{"formula": "orthorhombic Li2PtO2", "sg": "Immm, orthorhombic", "xc": "HSE06 hybrid DFT", "calculated E_g^dir [eV]": 3.76}
{"formula": "monoclinic Sn4SiS6", "sg": "Cc, monoclinic", "xc": "r²SCAN+rVV10", "atomic volume [Å³ per atom]": 25.9}
{"formula": "half-Heusler ZrNiSn", "xc": "r2SCAN meta-GGA", "formation energy per atom [eV atom⁻¹]": -0.75}
{"formula": "(001) monoclinic Lu2Mo2C3 surface", "sg": "C2/m, monoclinic", "xc": "r2SCAN meta-GGA", "surface energy per unit area [J/m^2]": 1.77}
{"formula": "ZrSnO4", "sg": "P2/c", "case": "temperature: 300", "xc": "Boltzmann equation in r²SCAN+rVV10", "isotropically averaged lattice contribution to the thermal conductivity at 300 K (vdW-corrected r2SCAN) [W/(m K)]": 12.0, "smallest eigenvalue of the κ_L tensor at 300 K (r2SCAN-BTE) [W/(m K)]": 9.63, "ratio of maximum to minimum directional lattice thermal conductivity at 300 K from the Boltzmann transport equation with the r2SCAN functional": 1.41, "average phonon broadening relative to mode frequency at 300 K from the BTE with the r2SCAN functional [%]": 1.35, "off-diagonal share of the lattice thermal conductivity at 300 K from r2SCAN Boltzmann transport [%]": 3.18}
{"formula": "Ga3AlP4", "sg": "P-43m", "xc": "r2SCAN meta-GGA", "formation energy per atom [eV atom⁻¹]": -0.57}
{"formula": "tetragonal Ta8Mn", "sg": "I4/mmm, tetragonal", "xc": "r²SCAN, from the optical spectrum", "plasma frequency of the Drude term [eV]": 5.81}
{"formula": "Hf3SiO8", "sg": "I-42m", "xc": "HSE06 hybrid DFT", "calculated band gap [eV]": 6.30}
{"formula": "Sc2Fe3Al", "sg": "P63/mmc", "case": "(20-21) surface", "xc": "r2SCAN meta-GGA", "surface energy per unit area [J/m^2]": 1.98}
{"formula": "trigonal Ba3Sc2WO9", "sg": "P-3m1, trigonal", "xc": "r²SCANh", "net magnetic moment μ [μB per atom]": 0.00}
{"formula": "SrTa4O11", "sg": "P6322", "xc": "HSE06 hybrid DFT", "calculated E_g^dir [eV]": 5.21, "calculated SOC-corrected band gap [eV]": 4.88}
{"formula": "triclinic In2O(PO4)", "sg": "P-1, triclinic", "xc": "derived from AMSET without the carriers' screening of phonons (r²SCAN's bands fitted to HSE06's, with spin-orbit coupling), and from the phonons' Boltzmann equation (r²SCAN+rVV10)", "peak p-type ZT at 900 K with the lattice thermal conductivity scaled from 300 K": 0.062}
{"formula": "AlSiTe3", "sg": "P-31m", "xc": "DD-r²SCANH with spin-orbit coupling", "DD-r²SCANH E_g(min. direct) − E_g(fundamental) [eV]": 0.18}
{"formula": "hexagonal Ba3ScTe5", "sg": "P6_3/mcm, hexagonal", "xc": "r²SCAN+rVV10", "net magnetic moment μ [μB per atom]": 0.00}
{"formula": "PdInSn2", "sg": "Cmce", "case": "(201) surface", "xc": "r²SCAN+rVV10", "work function Φ [eV]": 4.36}
{"formula": "cubic MgMo2O4", "sg": "Fd-3m, cubic", "case": "temperature: 300, mass of: Mg, mass: 89.0", "xc": "Boltzmann equation in r²SCAN+U, with Mg's mass set to 89", "remark": "without scattering by spins", "κ_lat,b(300 K) from r²SCAN+U BTE calculations with the mass of one atomic species changed [W/(m K)]": 27.24, "c-axis lattice thermal conductivity at 300 K from the Boltzmann transport equation in r2SCAN+U with the atomic mass of one element modified [W/(m K)]": 27.24}